Calculated properties

- COOH* dissociation to CO2* + H* at the (10-15) surface of ruthenium: harmonic transition-state theory on rev-vdW-DF2 (remark: this method missed its lab check on barriers) log10(kf/s⁻¹) at 200 °C 7.2, log10(kf/s⁻¹) at 300 °C 8.3, log10(kf/s⁻¹) at 400 °C 9.0, log10 of the reverse rate constant in s⁻¹ at 300 °C, per site at unit coverages 2.1
- the reaction CH3CH* → CH2CH* + H* on Ir(211): harmonic transition-state theory on rev-vdW-DF2 (remark: this method missed its lab check on barriers) log10(kf/s⁻¹) at 200 °C 10.6, log10(kf/s⁻¹) at 300 °C 10.9, log10(kf/s⁻¹) at 400 °C 11.1, log10 of the reverse rate constant in s⁻¹ at 300 °C, per site at unit coverages 5.8